Calculated properties

When an additional S atom in a-Ru₅₀Ta₅₀ (mean over configurations, highest saddle point along the easiest infinite (percolating) pathway) is calculated with DFT (r2SCAN) (remark: a learned potential made the glass), the distance from S to the nearest host atom is 2.23 Å and the coordination number of S is 6.7.